When tetragonal IrCuAl$_4$ (space group P4/mmm, #123) is calculated with vdW-DF-cx (remark: doubtful: the k-mesh, or the interpolation on it, may be too coarse), the D(E) averaged from about 0.2 eV below to about 0.2 eV above E$_F$ is 0.396 states/eV per atom.

We ran DFT-PBEsol on NiAs-type chromium monoantimonide (remark: without LO-TO splitting) and found that its top zone-centre optical mode is 279 cm^-1.

We ran DFT-PBE on orthorhombic LiCuInS$_3$ (space group Imm2, #44) (at 1.5 GPa) and found that its maximum distance from Cu to its first-shell neighbors is 2.325 Å and its relative change in volume ΔV/V$_0$ is -2.714 %.

We ran PBE+D3(BJ) on orthorhombic GeSbSe (space group Pnna, #52) (biaxial ε$_∥$ = +1.5%, (001) plane) and found that its V/N is 29.1 Å³ per atom.